compound	space group	system	functional	remark	result
bixbyite In2O3	Ia-3	interstitial F next to interstitial H, charge +1, spin 1/2, about C1 symmetry	HSE06 hybrid DFT	the defect's images may have set the spin's place	total net spin on fluorine atoms 0.02 electrons; total net spin on hydrogen atoms 0.00 electrons; total net spin on indium atoms -0.03 electrons; total net spin on oxygen atoms 1.01 electrons
alpha-quartz SiO₂	-	Ge–F defect pair (Ge_Si–Fᵢ), charge 0, spin 1/2, about C1 symmetry	DD-PBE0 on HSE06 geometries	HSE06, which gave the structure, may spread the hole too far	total net spin on fluorine atoms 0.19 electrons; total net spin on germanium atoms -0.01 electrons; total net spin on oxygen atoms 0.83 electrons; total net spin on silicon atoms -0.01 electrons